HSE06 on r2SCAN geometries gives an O atom (bonded to 1 In and 3 Ga; 3.78 Å from the defect) at interstitial H (charge -1; as H on metal; nearest metals In at 1.8 Å, In at 1.8 Å, Ga at 3.0 Å, Ga at 3.1 Å and In at 3.3 Å) in amorphous indium gallium oxide with an atomic In:Ga ratio of 2:1 (remark: such values missed their lab check; a learned potential made the glass; usually not the lowest form at this charge; the sign means little, as η is near 1) a ¹⁷O quadrupolar coupling constant C_Q of -2.08 MHz.
HSE06 hybrid DFT gives Ga vacancy near the pseudomorphic Al0.5Ga0.5N/GaN(0001) interface (depth 4.2 Å in GaN, interface 2 = N-polar (000-1) GaN meeting Al0.5Ga0.5N, 4 N nearest neighbours) (remark: one site in one model; a metastable level; a broken-symmetry spin state; this method missed its lab check) a (+1/0) charge transition level above the VBM of GaN of 0.70 eV, a distance below the GaN CBM of the Fermi level at which charge states +1 and 0 have equal formation energy of 2.51 eV, a (+1/0) charge transition level above the VBM of Al0.5Ga0.5N of 0.96 eV and a distance below the Al0.5Ga0.5N CBM of the Fermi level at which charge states +1 and 0 have equal formation energy of 3.19 eV.
LAK on r2SCAN geometries predicts that an In atom (bonded to 4 O and 1 H; to 5 O without the defect; 2.37 Å from the defect) at an O vacancy holding one H (charge +1; as H on metal; the missing O was bonded to 4 In; nearest metals In at 2.0 Å, In at 2.3 Å, In at 2.4 Å, In at 2.8 Å and In at 4.0 Å) in In2O3 in the amorphous state (remark: such values missed their lab check, which had only other elements; a learned potential made the glass) has a ¹¹⁵In quadrupolar coupling constant C_Q of -234 MHz.
r2SCAN-D4//ωB97X-D3(BJ) gives the reaction of WO2Cl2 with H2O2 to form WO2(OOH)Cl and HCl in the gas phase (remark: the same calculation in ωB97M-V missed its lab check on activation energies) a Δ‡H at 298 K (singlet PES, referenced to separated reactants) of 17.4 kJ mol⁻¹.
rev-vdW-DF2 predicts that the band of the bend of OH bonded to two Al and Mo (one mode per cell) at the reacting site before the step O-H* + (O)2MoF4* → (O)3MoF3* + HF (earlier: MoF6 binds at O-H and loses F as HF, then the grafted group loses F as HF to another O-H) on hydroxylated α-Al2O3(0001) surface with 15.3 bridging OH groups per nm² (1.4 nm² surface cell) (remark: such values missed their lab check in r2SCAN+rVV10; less sure, as it couples to atoms that were held) has a harmonic frequency ω of 664 cm-1.
RPBE//rev-vdW-DF2 gives the reaction Pt(CH3)3(Cp)* → Pt(CH3)2(Cp)* + CH3* on Si-terminated PtSi(011) (axes b < a < c) precovered with 17.7 Pt per nm² (1.58 nm² cell) (remark: an adsorbed state may be short-lived; the barrier may be far too high, as the path may not begin at the reactant's lowest pose) a forward barrier Ea,fwd, referenced to the adsorbed reactant of 1.15 eV.
GGA-PBEsol gives Ru interface diffusion at the Rh(111) ∥ α-Al2O3(0001) CSL interface (Al-terminated) (near-coincidence 3:1 cell, rotated through 30°, Al2O3 layer under -2.2% and -2.2% in-plane strain) (remark: the same calculation in r2SCAN missed its lab check; an idealized interface; not relaxed in its magnetic state; the cell's two interfaces act on each other across the thin layer) a substitutional ruthenium–rhodium vacancy pair energy relative to the most stable ruthenium state there of 1.10 eV.
GGA-PBEsol predicts that Ta self-diffusion along the Σ7 (321)[-111] symmetric tilt grain boundary in bcc Ta (remark: the same calculation in r2SCAN missed its lab check) has a [1-45] diffusion activation energy, migration plus any defect formation of 2.58 eV.